TiVC [I-42d], (110) surface, 7.3 Å film / WC / magnetic moment 0.23 Bohr magnetons per atom
Mn4Ni3Pd [I4/mmm, #139] / PBEsol / magnetic moment 2.16 Bohr magnetons per atom
FeCo2Al3 [P4/mmm], (101) surface, 10.7 Å film / PBEsol / magnetic moment 0.25 Bohr magnetons per atom
RbVBr3 (10-10) [P6_3/mmc, #194], 19.0-Å-thick slab / r²SCAN / magnetic moment 0.60 Bohr magnetons per atom
HMnCl3 [P-1, #2] / LDA (remark: not the ground state) / magnetic moment 1.00 Bohr magnetons per atom
Ti2NbVPt12 [I4/mmm, #139] / r²SCAN / magnetic moment 0.14 Bohr magnetons per atom
MnZn6Ga6 [C2/m, #12] / MVS / magnetic moment 0.24 Bohr magnetons per atom
Fe2Co3Ge (10-10) [P-3m1, #164], 10.3-Å-thick slab / HSE06 / magnetic moment 1.85 Bohr magnetons per atom
Gd2ZrO5 (001) [Cmcm, #63], 16.3-Å-thick slab / HSEsol / magnetic moment 1.75 Bohr magnetons per atom
Pd3Pt3CoAl2 [Cm, #8] / PBEsol / magnetic moment 0.23 Bohr magnetons per atom
Nb, thin (001)-oriented layer, approx. thickness 14 Å, Ti instead of the outermost Nb / PBEsol / magnetic moment 0.39 Bohr magnetons per atom
Cr4Al, thin (110)-oriented layer, around 9 Å thick, {310} surface in the parent cubic setting, substitutional Mn on the outermost Cr sites / SOGGA (remark: doubtful) / magnetic moment 0.34 Bohr magnetons per atom
Cr2Rh3Zn (101) [P4/mmm, #123], 5.7-Å-thick slab / HSE12s (remark: doubtful: the cells may be in different spin or electronic states, so their differences needn't come from the stated change) / magnetic moment 1.31 Bohr magnetons per atom
CaCo2B2N (100) [I4/mmm, #139], 3.4-Å-thick slab / HSE12s / magnetic moment 0.63 Bohr magnetons per atom
L12 Mn3Sb (111), 4.3-Å-thick slab / LDA / magnetic moment 2.37 Bohr magnetons per atom
V3Mn2Co (110) [P4/mmm, #123], 4.0-Å-thick slab / optPBE-vdW / magnetic moment 0.00 Bohr magnetons per atom
Mg2Hg4MnZnTe8 [I-42m] / r²SCAN / magnetic moment 0.31 Bohr magnetons per atom
B1 AmP / PBEsol+SOC / magnetic moment 2.81 Bohr magnetons per atom
Fe2Pd6Ag [C2/m], (100) surface, 8.1 Å film / PBEsol / magnetic moment 0.88 Bohr magnetons per atom
rock-salt TmS (001), 5.5-Å-thick slab / r²SCAN / magnetic moment 0.68 Bohr magnetons per atom
KTlInTiCl6 [R3, #146] / rev-vdW-DF2+SOC / magnetic moment 0.10 Bohr magnetons per atom
Mn2FeB2 [P4/mbm], (101) surface, 5.1 Å film / HISS / magnetic moment 1.80 Bohr magnetons per atom
SrVCoP2 (100) [I-4m2, #119], 5.7-Å-thick slab / WC / magnetic moment 0.33 Bohr magnetons per atom
Ce2Ni2Sn (001) [Immm, #71], 3.9-Å-thick slab / r²SCAN / magnetic moment 0.40 Bohr magnetons per atom